DFT results

At the HSE06 hybrid DFT level, neutral Vac$_{\mathrm{Se}}$ in ordered ScSe$_{0.5}$S$_{0.5}$ [P6$_3$/mmc] (pure-element reservoirs, 32-atom supercell) (remark: doubtful: it includes the strain energy of another functional's geometry) shows an E$_{form}$ of 4.43 eV.
According to SOGGA, neutral Vac$_{\mathrm{Pt}}$ (site 2 of 3) in ordered LaPt$_2$Ga$_{1.5}$Al$_{0.5}$ [P$\bar{4}$m2] (pure-element reservoirs, 30-atom supercell) (remark: doubtful: it includes the strain energy of another functional's geometry) has an E$_{form}$ of 1.76 eV.
At the MACE-MPA-0 (machine-learned potential) level, neutral Vac$_{\mathrm{N}}$ in Ti$_3$NbN [Pm$\bar{3}$m] (pure-element reservoirs, 35-atom supercell) shows an E$_{form}$ of 3.92 eV.
At the vdW-DF2 level, neutral Vac$_{\mathrm{O}}$ (site 2 of 8) in ordered Sr$_{0.75}$Ca$_{0.25}$SnO$_3$ [Pm] (pure-element reservoirs, 40-atom supercell) (remark: doubtful: it includes the strain energy of another functional's geometry) shows an E$_{form}$ of 4.35 eV.
According to rev-vdW-DF2, a neutral In-on-Al antisite (site 1 of 3) in In3GaAl3P7 [Imm2] (28-atom cell, from the pure elements) (remark: doubtful: it includes the strain energy of another functional's geometry) has an E$_{form}$ of 1.06 eV.
According to MACE-MPA-0 (machine-learned potential), a neutral Sn-on-Se antisite (next to 5 Pb and 1 Sn) in Pb3SnSe4 [P-1] (32-atom cell, from the pure elements) has an E$_{form}$ of 2.06 eV.
According to DFT (PBEsol), neutral Vac$_{\mathrm{F}}$ in Cs$_2$NaAlF$_6$ [Fm$\bar{3}$m] (pure-element reservoirs, 40-atom supercell) has an E$_{form}$ of 6.56 eV.
At the r2SCAN meta-GGA level, neutral C$_{\mathrm{i}}$ in Hf$_8$Ga$_2$C$_3$N$_3$ [P$\bar{3}$m1] (pure-element reservoirs, 48-atom supercell) shows an E$_{form}$ of 2.05 eV.
At the rev-vdW-DF2 level, neutral H$_{\mathrm{i}}$ in PdCu$_3$ [P6$_3$/mmc] (24-atom host supercell, Pd-rich regime) (remark: doubtful: it includes the strain energy of another functional's geometry) shows an E$_{form}$ of 0.40 eV.
At the optB88-vdW level, a neutral Cu-on-Pt antisite in PtCu5 [Cm] (36-atom cell, Cu-rich) (remark: doubtful: it includes the strain energy of another functional's geometry) shows an E$_{form}$ of -0.13 eV.
According to r²SCAN+SOC, neutral B$_{\mathrm{i}}$ in WMo$_2$C$_3$ [P$\bar{6}$2m] (pure-element reservoirs, 36-atom supercell) has an E$_{form}$ of 0.70 eV.
At the r2SCAN meta-GGA level, neutral Vac$_{\mathrm{Ge}}$ in Ti$_3$Pt$_3$GeSi$_2$ [Imm2] (pure-element reservoirs, 36-atom supercell) shows an E$_{form}$ of 4.12 eV.